Computed values

NiAs-type lanthanum monoiodide; GGA-PBEsol; bulk modulus B_0 52 GPa
SnGe [Pmma]; GGA-PBEsol; bulk modulus B_0 52 GPa